NSi in P-3m1 by r2SCAN -> V/N 12.6 Å3/atom
AlNiSc (1 1 0) surface in Imma, NSP calculation by r2SCAN -> electron work function 3.83 eV